Calculated properties

crystal & space group & method & remark & energy of mixing ΔE$_{mix}$ (reference states: Mg$_2$ScCd and Al$_2$ScCd, both in space group I4/mmm) [meV per atom] \\
\hline
MgAlScCd & I4/mmm & DFT (LDA) & doubtful: it includes the strain energy of another functional's geometry & 25.64 \\